| Formula | Space group | Theory | Cell volume per atom [Å³ per atom] |
|---|---|---|---|
| CdBi2S4 | Fd-3m | r2SCAN+D4 | 26.7 |
| Cd2MgBa2 | Immm | r2SCAN+rVV10 | 35.4 |
| BeTiP2 | P3m1 | r2SCAN | 15.4 |
| Al2Sc3C2PO2 | R-3m | r2SCAN | 12.8 |